{"compound": "Fm-3m Rb2PtCl6(111) on Fm-3m Rb2SnCl6(111)", "method": "r2SCAN+rVV10", "work of separation [J/m²]": 0.347, "shortest distance across [Å]": 3.48, "interface dipole [eV]": 0.0227}
{"compound": "rhombohedral ZnSnF6(11-20) deposited on tetragonal BaTiO3(100)", "method": "r2SCAN+rVV10", "work of separation [J/m²]": 0.695, "shortest distance across [Å]": 1.84, "interface dipole [eV]": 1.22}
{"compound": "cubic K2SiF6(111) deposited on trigonal La2O2S(0001)", "method": "r2SCAN+rVV10", "work of separation [J/m²]": 0.277, "shortest distance across [Å]": 2.75, "interface dipole [eV]": -0.850}
{"compound": "fcc Ag(110) deposited on cubic ZrO2(110)", "method": "r2SCAN+rVV10", "remark": "this method failed a lab check: work of separation", "work of separation [J/m²]": 0.907}
{"compound": "Fm-3m ZrB12(100) on I4/mmm TiAl3(112)", "method": "r2SCAN+rVV10", "work of separation [J/m²]": 3.78, "shortest distance across [Å]": 2.17, "contact potential [eV]": 0.635}
{"compound": "fcc Ag(111) deposited on rhombohedral RbNdSe2(10-14), coincidence cell 2", "method": "r2SCAN+rVV10", "remark": "this method failed a lab check: work of separation", "work of separation [J/m²]": 0.721}
{"compound": "cubic GaSb(100) deposited on tetragonal Sr2TiO4(001)", "method": "r2SCAN+rVV10", "work of separation [J/m²]": 0.827, "shortest distance across [Å]": 1.90, "interface dipole [eV]": 2.92}
{"compound": "bcc Nb(110) deposited on pyrite-type CuS2(100)", "method": "r2SCAN+rVV10", "work of separation [J/m²]": 4.23, "shortest distance across [Å]": 2.35, "contact potential [eV]": -0.586}
{"compound": "CsCl-type LiTl(110) deposited on tetragonal CoPt(001), coincidence cell 2", "method": "r2SCAN+rVV10", "work of separation [J/m²]": 2.85, "shortest distance across [Å]": 2.56, "contact potential [eV]": -1.43}
{"compound": "Cmcm ZrTe5(010) on Fm-3m Cu(110), fit 2", "method": "r2SCAN+rVV10", "work of separation [J/m²]": 1.00, "shortest distance across [Å]": 2.39, "contact potential [eV]": 0.229}
{"compound": "hexagonal WSe2(0001) deposited on cubic InP(111)B, coincidence cell 2", "method": "r2SCAN+rVV10", "work of separation [J/m²]": 0.356, "shortest distance across [Å]": 3.08, "interface dipole [eV]": -0.528}
{"compound": "fcc Ag(100) deposited on tetragonal BaWO4(001)", "method": "r2SCAN+rVV10", "remark": "this method failed a lab check: work of separation", "work of separation [J/m²]": 0.535}
{"compound": "δ-NbN(100) deposited on hexagonal CuScO2(10-10)", "method": "r2SCAN+rVV10", "remark": "this method failed a lab check: work of separation", "work of separation [J/m²]": 1.66}
{"compound": "tetragonal TiAl(001) deposited on cubic InSb(110), coincidence cell 2", "method": "r2SCAN+rVV10", "remark": "this method failed a lab check: work of separation", "work of separation [J/m²]": 2.47}
{"compound": "trigonal CaCd2Sb2(0001) deposited on cubic InSb(111)A", "method": "r2SCAN+rVV10", "work of separation [J/m²]": 0.844, "shortest distance across [Å]": 2.78}
{"compound": "Pm-3m ScPd3(111) on P63/mmc Ta2GaC(0001)", "method": "r2SCAN+rVV10", "work of separation [J/m²]": 4.62, "shortest distance across [Å]": 2.58, "contact potential [eV]": -0.464}
{"compound": "Cr(110) on polar orthorhombic hafnia-type ZrO2(100)", "method": "r2SCAN+rVV10", "remark": "this method failed a lab check: a work of adhesion's change between two substrates", "work of separation [J/m²]": 2.20, "work of adhesion (at most twice the metal's surface energy) [J/m²]": 2.20, "contact angle [degrees]": 107}
{"compound": "half-Heusler YPtSb(110) deposited on tetragonal CuAlSe2(110)", "method": "r2SCAN+rVV10", "work of separation [J/m²]": 1.01, "shortest distance across [Å]": 2.39, "interface dipole [eV]": -0.889}
{"compound": "body-centered tetragonal In(101) deposited on MAX-phase V2GaC(0001)", "method": "r2SCAN+rVV10", "work of separation [J/m²]": 2.85, "shortest distance across [Å]": 2.68, "contact potential [eV]": -0.936}
{"compound": "hexagonal Nb4AlC3(0001) deposited on Pu2C3-type Y2C3(110)", "method": "r2SCAN+rVV10", "work of separation [J/m²]": 2.76, "shortest distance across [Å]": 2.05, "contact potential [eV]": 1.83}
{"compound": "orthorhombic Sb2Se3(101) deposited on tetragonal ZnSnP2(110), coincidence cell 2", "method": "r2SCAN+rVV10", "work of separation [J/m²]": 0.370, "shortest distance across [Å]": 2.27, "interface dipole [eV]": -0.180}
{"compound": "Im-3m V(100) on Pm-3m CsPbF3(100)", "method": "r2SCAN+rVV10", "remark": "this method failed a lab check: work of separation", "work of separation [J/m²]": 1.53}
{"compound": "hexagonal PbI2(0001) [4H polytype] deposited on orthorhombic Sb2Se3(100)", "method": "r2SCAN+rVV10", "work of separation [J/m²]": 0.167, "shortest distance across [Å]": 3.81, "interface dipole [eV]": -0.0567}
{"compound": "hexagonal LiPd(10-10) deposited on tetragonal TiAl3(001)", "method": "r2SCAN+rVV10", "work of separation [J/m²]": 4.04, "shortest distance across [Å]": 2.48, "contact potential [eV]": 0.402}
{"compound": "δ-ZnCl2(010) deposited on tetragonal CuGaS2(110)", "method": "r2SCAN+rVV10", "work of separation [J/m²]": 0.661, "shortest distance across [Å]": 2.24, "interface dipole [eV]": 0.405}
{"compound": "SiO2(001) [I-42d] deposited on cubic Tl2PtCl6(111), coincidence cell 3", "method": "r2SCAN+rVV10", "work of separation [J/m²]": 0.705, "shortest distance across [Å]": 2.03, "interface dipole [eV]": 2.35}
{"compound": "hexagonal MoN(11-20) deposited on monoclinic MoO2(10-1)", "method": "r2SCAN+rVV10", "work of separation [J/m²]": 2.74, "shortest distance across [Å]": 1.89, "contact potential [eV]": -0.774}
{"compound": "orthorhombic Gd3NbO7(100) deposited on cubic InP(110)", "method": "r2SCAN+rVV10", "work of separation [J/m²]": 1.19, "shortest distance across [Å]": 2.08}
{"compound": "F-43m AlSb(110) on C2/m Y2Si2O7(110)", "method": "r2SCAN+rVV10", "work of separation [J/m²]": 0.700, "shortest distance across [Å]": 1.84, "interface dipole [eV]": 1.30}
{"compound": "β-SiB3(110) deposited on orthorhombic SiS2(010)", "method": "r2SCAN+rVV10", "work of separation [J/m²]": 1.05, "shortest distance across [Å]": 1.89, "interface dipole [eV]": 0.169}
{"compound": "Cmcm TiSi2(010) on P-4m2 InGaAs2(100) [zincblende (110)]", "method": "r2SCAN+rVV10", "remark": "this method failed a lab check: work of separation", "work of separation [J/m²]": 1.81}
{"compound": "trigonal Co2AlSi2(01-11) deposited on cubic PbS(100)", "method": "r2SCAN+rVV10", "remark": "this method failed a lab check: work of separation", "work of separation [J/m²]": 1.15}